1. Ga4AlInN6 [Cmmm], -1.6% uniaxial strain along [001]: rev-vdW-DF2 strain energy E_s 1.882 meV atom⁻¹, uniaxial stress σ (positive in tension) -3.775 GPa
2. ordered ZrTa1.5Nb0.5N [P4mm, No. 99], -0.8% biaxial strain parallel to (001): PET-OMat-S (machine-learned potential) strain energy E_s 1.714 meV atom⁻¹, direction-averaged in-plane stress σ_ip (positive for tension) -2.234 GPa
3. MgLuPd4In2 [R-3m], -0.75% uniaxial strain along [0001]: PET-MAD-S 1.6 (machine-learned potential) strain energy E_s 0.540 meV atom⁻¹, uniaxial stress σ (positive in tension) -1.275 GPa
4. ordered CuSbSe0.75S0.25Te [Pm, No. 6], -1% biaxial strain parallel to (001): rev-vdW-DF2 strain energy E_s 1.653 meV atom⁻¹, direction-averaged in-plane stress σ_ip (positive for tension) -0.999 GPa
5. PbO2 [Pnma], +0.75% biaxial strain in the (010) plane: MACE-MPA-0 (machine-learned potential) strain energy E_s 0.786 meV atom⁻¹, direction-averaged in-plane stress σ_ip (positive for tension) 1.185 GPa
6. monoclinic benzene (C6H6), -3% biaxial strain parallel to (001): r2SCAN+D3(BJ) strain energy E_s 0.759 meV atom⁻¹, direction-averaged in-plane stress σ_ip (positive for tension) -0.455 GPa
7. chalcopyrite CuAlS2 [I-42d], +2% biaxial strain in the (110) plane, other dimensions held: MACE-MPA-0 (machine-learned potential) strain energy E_s 8.356 meV atom⁻¹, direction-averaged in-plane stress σ_ip (positive for tension) 3.397 GPa
8. Zr4Fe7Ge6 [Im-3m], +1.5% biaxial strain in the (001) plane: PET-OMat-S (machine-learned potential) strain energy E_s 4.722 meV atom⁻¹, direction-averaged in-plane stress σ_ip (positive for tension) 3.382 GPa
9. Rb2CaSe2O8 [R-3m, No. 166], -1.5% biaxial strain parallel to (0001): PBEsol strain energy E_s 2.412 meV atom⁻¹, direction-averaged in-plane stress σ_ip (positive for tension) -1.450 GPa
10. Sr2Zn2As3 [C2/m], -2.4% biaxial strain in the (001) plane: r²SCAN strain energy E_s 10.83 meV atom⁻¹, direction-averaged in-plane stress σ_ip (positive for tension) -2.984 GPa
11. Ti4Co2AgIn4 [P2/m, No. 10], -2.4% biaxial strain parallel to (001): r²SCAN strain energy E_s 12.96 meV atom⁻¹, direction-averaged in-plane stress σ_ip (positive for tension) -4.936 GPa
12. InGaO3 [P6_1, No. 169], -3% [0001] uniaxial strain, lateral dimensions fixed: PET-MAD-S 1.6 (machine-learned potential) strain energy E_s 5.050 meV atom⁻¹, uniaxial stress σ (positive in tension) -3.347 GPa
13. CrRuIrGa [R3m, No. 160], -2% [1-100] uniaxial strain: PBEsol strain energy E_s 6.177 meV atom⁻¹, uniaxial stress σ (positive in tension) -7.500 GPa
14. Pt3AgCu4 [Pmm2, No. 25], -3% [010] uniaxial strain, lateral dimensions fixed: EAM (force field) strain energy E_s 7.256 meV atom⁻¹, uniaxial stress σ (positive in tension) -5.908 GPa
15. Cu4BeZnGe2Se6Te2 [Pm], +0.8% biaxial strain in the (001) plane: r²SCAN strain energy E_s 1.077 meV atom⁻¹, direction-averaged in-plane stress σ_ip (positive for tension) 1.028 GPa
16. ZrCo6Ge4Si2 [P-6m2, No. 187], +3% biaxial strain parallel to (0001): PET-OMat-S (machine-learned potential) strain energy E_s 22.97 meV atom⁻¹, direction-averaged in-plane stress σ_ip (positive for tension) 8.857 GPa